Computed values

At the r²SCAN+rVV10 on rescaled rev-vdW-DF2 geometries level, N/ScSi(010) with Sc termination, N present as an atomic layer (axes c < a < b, 5.2 N atoms/nm²) (remark: the same calculation in rev-vdW-DF2 missed its lab check on pure metals) shows a mean adsorption energy per adsorbed N atom with respect to gaseous NH3 minus 3/2 H2, negative = exothermic of -0.07 eV.